Calculated properties

With DFT-LDA, we obtain for SnPbSeTe [Pmm2] a volume of 29 Å³/atom.
With r2SCAN+rVV10, we obtain for SnAt2 [C2/m] a volume of 43 Å³/atom.
With r²SCAN, we obtain for PdPt3Si8 [C2/m] a volume of 16 Å³/atom.
With r²SCAN, we obtain for CdHg4SSe4 [Imm2] a volume of 29 Å³/atom.
Calculations on the Y-Ru-Ir compound Y4RuIr2 [R-3m] with r2SCAN+D3(BJ) yield a volume of 22 Å³/atom.
Calculations on Ta5Zn [P2/m] with GGA-PBEsol yield a volume of 17 Å³/atom.
With r²SCAN, we obtain for Ti8FeCoRh2 [I4/mmm] a volume of 15 Å³/atom.
Calculations on the titanium vanadium molybdenum nitride TiVMo2N4 [P2/m] with PET-OMat-S (machine-learned potential) yield a volume of 10 Å³/atom.
With GGA-PBEsol, we obtain for the Mn-Pd-Pt-Zn compound MnPd3PtZn3 [Pmmm] a volume of 14 Å³/atom.
Calculations on the Sc-Ru-Ga-Al compound Sc3RuGa2Al3 [P-62m] with HISS yield a volume of 18 Å³/atom.
With GGA-PBEsol, we obtain for Sc2LaNO2 [P-3m1] a volume of 13 Å³/atom.
With MACE-MPA-0 (machine-learned potential), we obtain for Pd4Au3In2 [C2/m] a volume of 17 Å³/atom.